| compound | space group | functional | elastic shear modulus [GPa] | E-modulus [GPa] |
|---|---|---|---|---|
| Ni₃Ir₃B₅ | Cmcm | DFT-r2SCAN | 53 | 149 |
| NaTiW₃Si₈N₁₆ | P-6m2 | r2SCAN+rVV10 | 61 | 156 |
| MoIrPt₂ | C2/m | DFT-r2SCAN | 158 | 404 |
| Sr₂NiF₆ | Pbca | r2SCAN+U+rVV10 | 34 | 86 |
| SrZn2As2 | P-3m1 | DFT-r2SCAN | 38 | 95 |
| Tm₆AgTe₂ | P-62m | DFT-r2SCAN | 38 | 96 |
| Ca₂AgAsSe | P-6m2 | DFT-r2SCAN | 30 | 76 |
| AlTi₇N₈ | Fm-3m | DFT-r2SCAN | 195 | 478 |
| Mg6Sb2Te3 | I-4m2 | r2SCAN+rVV10 | 17 | 45 |
| Zr₃₀In₅CBi₁₈ | R-3m | DFT-r2SCAN | 56 | 141 |
| Y₂Hf₂N₃ | R-3m | DFT-r2SCAN | 128 | 310 |
| BeAl₂SiN₄ | I-42m | r2SCAN+rVV10 | 149 | 365 |
| Nd₂Sc₂SnSiO | C2/m | DFT-r2SCAN | 54 | 134 |
| AlTa₄Se₉ | P3m1 | r2SCAN+D4 | 13 | 33 |
| Cs2SnTe4 | P-1 | r2SCAN+rVV10 | 5 | 13 |
| Al7As5S3 | Pmc21 | r2SCAN+rVV10 | 32 | 80 |
| Fe₃Co₅NiGaSi₂ | Pmn2₁ | DFT-r2SCAN | 97 | 252 |
| LiZn₆IO₄F₁₂ | Pmmm | r2SCAN+rVV10 | 37 | 100 |
| Li₃Hf₉Ni₃Pd₅PtAl₃Sn₆ | Cm | DFT-r2SCAN | 74 | 187 |
| RhTe2 | Pa-3 | r2SCAN+rVV10 | 58 | 147 |
| Cd2ZnGaSbTe3 | Pmn21 | r2SCAN+rVV10 | 20 | 52 |
| C4N5S3 | P21/c | r2SCAN+rVV10 | 12 | 30 |
| K2Na | P42/mnm | DFT-r2SCAN | 2 | 5 |
| Pd₄Sn | I4/m | DFT-r2SCAN | 39 | 109 |